Simulation summary

Zr3TiCo8 [R3m]
functional: r²SCAN + SOC
orbital moments (spins along c, Ti): -0.036 μB
orbital moments (spins along a, Ti): -0.034 μB